r²SCAN + Boltzmann transport with a constant relaxation time run on Hf2Ni2Sn (space group P42/mnm, No. 136), r2SCAN-optimized geometry (remark: this method missed its lab check on Hall coefficients for a constant mean free path; the mean Hall coefficient's sign depends on the scattering that is assumed) finished: ordinary weak-field Hall coefficient at 295 K (negative if electron-like) (field along a) = 1.38 ×10⁻¹⁰ m³/C, ordinary weak-field Hall coefficient at 295 K (negative if electron-like) (field along c) = 13.7 ×10⁻¹⁰ m³/C, ordinary weak-field Hall coefficient at 295 K (negative if electron-like) (averaged over directions) = 5.50 ×10⁻¹⁰ m³/C
PBEsol + Boltzmann transport with a constant relaxation time run on platinum digermanide (space group Pnnm, No. 58), r2SCAN cell and atomic positions, with b > a > c (remark: the same calculation in r2SCAN missed its lab check on Hall coefficients for a constant mean free path) finished: ordinary weak-field Hall coefficient at 295 K (negative if electron-like) (field along a) = 6.91 ×10⁻¹⁰ m³/C, ordinary weak-field Hall coefficient at 295 K (negative if electron-like) (field along b) = 5.36 ×10⁻¹⁰ m³/C, ordinary weak-field Hall coefficient at 295 K (negative if electron-like) (field along c) = 4.81 ×10⁻¹⁰ m³/C, ordinary weak-field Hall coefficient at 295 K (negative if electron-like) (averaged over directions) = 5.70 ×10⁻¹⁰ m³/C